DFT results

## fourfold-coordinated vacancy adjacent to one Al dopant in polar HfO2 at Δμ(O) = −1 eV
HSE results
relaxation energy of the first electron: 1.29 eV
correlation energy U: 0.208 eV